First-principles data

According to r2SCAN, orthorhombic Mg2 Ni1 Tb1 (Cmcm) has a density ρ of 5.36 g/cm^3, an energy above the convex hull of competing phases of 16 meV atom⁻¹ and a density of states at the Fermi level of 0.59 per eV per atom. According to r2SCAN, cubic O2 Si1 (I-43m) has a density ρ of 1.77 g/cm^3 and a cohesive energy of 6.46 eV atom⁻¹. Measurements on O2 Si1 (amorphous, fused quartz fiber) find a density of 2.2 g/cm³. Measurements on O2 Si1 (phase not stated) find a cohesive energy of 1864.9 kJ/mol (enthalpy of atomisation at 298 K). According to r2SCAN+rVV10, orthorhombic Ba2 H4 Si1 (Imm2) has a density ρ of 3.85 g/cm^3, an energy above the convex hull of competing phases of 108 meV atom⁻¹ and a cohesive energy of 3.12 eV atom⁻¹. At the r2SCAN+rVV10 level, monoclinic F4 O1 Rb1 Sb1 (P21/m) shows a density ρ of 4.60 g/cm^3, an energy above the convex hull of competing phases of -27 meV atom⁻¹ and a cohesive energy of 4.07 eV atom⁻¹. At the r2SCAN+U level, cubic Fe1 Mg3 O4 (Pm-3m) shows a density ρ of 4.19 g/cm^3 and an energy above the convex hull of competing phases of 19 meV atom⁻¹. At the r2SCAN level, tetragonal Ni2 Rh1 Si6 (I4/mmm) shows a density ρ of 5.29 g/cm^3, an energy above the convex hull of competing phases of 10 meV atom⁻¹, a cohesive energy of 5.18 eV atom⁻¹ and a density of states at the Fermi level of 0.16 per eV per atom. According to r2SCAN, monoclinic Ga1 K1 O8 Ti3 (P2/m) has a density ρ of 4.20 g/cm^3, an energy above the convex hull of competing phases of 28 meV atom⁻¹ and a cohesive energy of 6.07 eV atom⁻¹. According to r2SCAN, orthorhombic Cu1 Na1 P1 Rb1 (Pmmn) has a density ρ of 3.41 g/cm^3, an energy above the convex hull of competing phases of 79 meV atom⁻¹ and a cohesive energy of 2.63 eV atom⁻¹. At the r2SCAN level, orthorhombic Ga6 La4 O15 (Ima2) shows a density ρ of 5.94 g/cm^3, an energy above the convex hull of competing phases of 12 meV atom⁻¹ and a cohesive energy of 5.79 eV atom⁻¹. According to HSE06, orthorhombic O3 W1 (Pbcm) has a density ρ of 6.94 g/cm^3. Measurements on O3 W1 (P21/c) find a density of 7.16 g/cm³ (specific gravity). According to r2SCAN+rVV10, LaTa3W3MoS14 (P63/m) has a density ρ of 6.57 g/cm^3 and a cohesive energy of 5.90 eV atom⁻¹. At the r2SCAN level, tetragonal Ta4 Te2 Tl1 (I4/mmm) shows a density ρ of 11.42 g/cm^3, a cohesive energy of 5.68 eV atom⁻¹ and a density of states at the Fermi level of 0.586 per eV per atom. At the r2SCAN level, triclinic Al13 Ga8 Li8 Mg2 N31 Si1 Sr8 (P1) shows a density ρ of 4.26 g/cm^3, an energy above the convex hull of competing phases of 30 meV atom⁻¹ and a cohesive energy of 4.65 eV atom⁻¹. According to r2SCAN+U, triclinic Al2 Na1 Ni2 O12 Sb1 Si2 (P-1) has a density ρ of 3.99 g/cm^3 and an energy above the convex hull of competing phases of 20 meV atom⁻¹. According to r2SCAN+U, triclinic Co2 Ni5 O14 Sr1 (P-1) has a density ρ of 4.34 g/cm^3 and an energy above the convex hull of competing phases of 73 meV atom⁻¹. According to r2SCAN, monoclinic Ca1 Nd3 O12 Ru4 (Pm) has a density ρ of 7.41 g/cm^3, an energy above the convex hull of competing phases of 35 meV atom⁻¹ and a density of states at the Fermi level of 0.35 per eV per atom. At the r2SCAN level, orthorhombic Al3 C1 N3 Si1 (Cmc21) shows a density ρ of 3.25 g/cm^3, an energy above the convex hull of competing phases of 72 meV atom⁻¹ and a cohesive energy of 5.90 eV atom⁻¹. According to r2SCAN+rVV10, Pb3Se2S (Cmcm) has a density ρ of 8.15 g/cm^3, an energy above the convex hull of competing phases of 33 meV atom⁻¹ and a cohesive energy of 3.60 eV atom⁻¹. At the r2SCAN level, monoclinic Al3 Be2 Li3 S10 Zn2 (P21) shows a density ρ of 2.57 g/cm^3, an energy above the convex hull of competing phases of 22 meV atom⁻¹ and a cohesive energy of 4.08 eV atom⁻¹. According to r2SCAN+rVV10, rhombohedral ordered SnSe0.5S0.5 (R3m) has a density ρ of 5.59 g/cm^3, an energy above the convex hull of competing phases of 70 meV atom⁻¹ and a cohesive energy of 3.61 eV atom⁻¹. According to r2SCAN+D4, trigonal Ge3 Se2 Te1 (P3m1) has a density ρ of 5.63 g/cm^3 and an energy above the convex hull of competing phases of 49 meV atom⁻¹. According to r2SCAN, cubic C7 Hf2 Ta6 (P4332) has a density ρ of 13.89 g/cm^3, an energy above the convex hull of competing phases of -6 meV atom⁻¹, a cohesive energy of 8.42 eV atom⁻¹ and a density of states at the Fermi level of 0.20 per eV per atom. According to r2SCAN+rVV10, triclinic B6 Np1 O12 (P1) has a density ρ of 3.87 g/cm^3, an energy above the convex hull of competing phases of 37 meV atom⁻¹ and a cohesive energy of 6.68 eV atom⁻¹. At the r2SCAN level, hexagonal Co3 Ga1 Th2 (P63/mmc) shows a density ρ of 11.57 g/cm^3, an energy above the convex hull of competing phases of 137 meV atom⁻¹, a cohesive energy of 4.97 eV atom⁻¹ and a density of states at the Fermi level of 0.77 per eV per atom.